DFT results

According to r2SCAN on HSE06 geometries, C on Al's site next to a vacancy of Al in alpha-Al2O3 (R-3c) (charge +2, spin 2, about C1 symmetry, nucleus: O with 3 Al at 1.89 to 1.98 Å, with the most spin, mean of 2 alike) (remark: the ground state is unsure) has a quadrupole coupling eQVzz/h of ¹⁷O of -10.7 MHz and a net spin on the atom (in its Voronoi cell) of 0.703 electrons.
At the ωB97M-V//PBE0-D3(BJ) level, the gas-phase reaction SnH3(OSiMe3) → SnH3 + OSiMe3 (remark: not checked against measurements) shows a bond dissociation enthalpy at 298 K of 393.4 kJ/mol, a Gibbs energy of reaction at 298 K and 1 bar of 347 kJ/mol, a Gibbs energy of reaction at 500 K and 1 bar of 313 kJ/mol and a Gibbs energy of reaction at 700 K and 1 bar of 280 kJ/mol.
At the transition-state theory on r2SCAN+rVV10 level, the reaction NH3(g) → NH2* + H* (dissociative adsorption) at the two atoms of one dimer (bare Si and bare Si) on 2×1-reconstructed clean Si(001) (2.36 nm² cell) (remark: this method missed its lab check on barriers) shows a log10 of the rate constant of crossing the barrier in s⁻¹ (from the adsorbed state, 400 °C) of 6.5, a log10 of the rate constant of crossing the barrier in s⁻¹ (from the adsorbed state, 600 °C) of 7.9, a log10 of the rate constant of crossing the barrier in s⁻¹ (from the adsorbed state, 800 °C) of 8.8 and a log10 of the rate constant of crossing the barrier in s⁻¹ (from the adsorbed state, 1000 °C) of 9.5.
At the transition-state theory on ωB97M-V//PBE0-D3(BJ) level, the gas-phase reaction Hf(OMe)3(OEt) → Hf(OH)(OMe)3 + C2H4 (remark: not checked against measurements) shows a log10 of the high-pressure rate constant in s⁻¹ (200 °C) of -16.9, a log10 of the high-pressure rate constant in s⁻¹ (300 °C) of -11.5 and a log10 of the high-pressure rate constant in s⁻¹ (400 °C) of -7.7.
At the r2SCAN meta-GGA level, an O atom (bonded to 2 In and 1 Zn; 3.91 Å from the defect) at interstitial H (charge +1; as a hydroxyl; nearest metals In at 2.6 Å, In at 2.6 Å, In at 2.7 Å, Ga at 2.8 Å and Ga at 2.9 Å) in amorphous multicomponent oxide with In, Ga and Zn cations in a mole ratio of 3:1:2 (remark: not checked against measurements; a learned potential made the glass; without the cell's charged background, about 0.2 eV higher per unit of positive charge; with the core hole its sign may differ) shows an initial-state O 1s binding-energy shift (relative to its element's mean in the defect-free film) of -0.43 eV and an initial-state O 1s binding-energy shift (relative to the same atom without the defect) of 0.27 eV.
According to HSE06-D3(BJ)//r2SCAN+rVV10, the reaction HfCp(NMe2)3 → Hf(C5H5)(NMe2)2* + NMe2* (opening one of the surface's Si-O bonds; HfCp(NMe2)3 = (cyclopentadienyl)tris(dimethylamido)hafnium) on a-SiO2 surface terminated by 4.1 Si-CH3 nm⁻² (1.45 nm² cell) (remark: r2SCAN+rVV10 missed its lab check on barriers; an unconfirmed saddle; may include the release of crowding strain; one patch of a glass that a learned potential made; the slab may have a lower form) has an activation barrier (from the adsorbed state) of 1.16 eV and a transition-state energy (relative to the separated reactants) of 0.26 eV.
At the LAK + Boltzmann transport with a constant mean free path level, Re2N (#194) (r2SCAN structure) (remark: not checked against measurements) shows a transverse orbital magnetoresistance Δρ/ρ (averaged over three axes, with field times mean free path at 100 T nm) of 0.86 %, a transverse orbital magnetoresistance Δρ/ρ (averaged over three axes, with field times mean free path at 1000 T nm) of 21 %, a longitudinal orbital magnetoresistance Δρ/ρ (averaged over three axes, with field times mean free path at 100 T nm) of 0.18 % and a longitudinal orbital magnetoresistance Δρ/ρ (averaged over three axes, with field times mean free path at 1000 T nm) of 2.3 %.
According to r2SCAN meta-GGA, the 9 non-hydroxyl O atoms (those within 4 Å of the defect) at interstitial H (charge +1; as a hydroxyl; nearest metals Zn at 2.4 Å, In at 2.6 Å, Zn at 2.6 Å, Zn at 2.8 Å and In at 2.9 Å) in InGaZnO4 in a low-density amorphous state at 5.24 g/cm³ (remark: not checked against measurements; a learned potential made the glass; without the cell's charged background, about 0.2 eV higher per unit of positive charge) has a mean initial-state O 1s binding-energy shift (relative to the same atoms without the defect) of 0.22 eV.
According to HSE06//r2SCAN+rVV10, a rearranged form of fluorinated β-Ga2O3(010), with terminal F and bridging F, after replacing 1.5 O per nm² by 2 F each (1.37 nm² cell) has a highest occupied level of the slab's upper half (relative to vacuum) of -10.23 eV and a lowest unoccupied level of the slab's upper half (relative to vacuum) of -5.56 eV.
At the r2SCAN meta-GGA level, V_O near the a-Al2O3/a-SiO2 interface (5.2 Å into the amorphous Al2O3 from interface 1, at a site bonded to 4 Al, Fermi level at the VBM of amorphous Al2O3, against O2 molecules) (remark: one site in one model; not converged with the cell's size; not checked against measurements) shows a formation energy (charge -2) of 15.53 eV.
According to scalar-relativistic CCSD(T), a free pair of neutral tin and cesium atoms (lowest electronic state found, classical scattering by the repulsive part of the potential, by centre-of-mass energy) (remark: not checked against measurements) has a momentum-transfer cross section (at 100 eV) of 6.16 Å², a momentum-transfer cross section (at 300 eV) of 3.83 Å², a momentum-transfer cross section (at 1000 eV) of 2.15 Å² and a momentum-transfer cross section (at 3000 eV) of 1.14 Å².
At the r2SCAN+rVV10//rev-vdW-DF2 level, SiHCl* dissociation to SiCl* + H* on Si-terminated PtSi(011) (cell axes ordered b < a < c) (remark: not checked against measurements) shows a reaction energy (each species adsorbed separately) of -0.59 eV.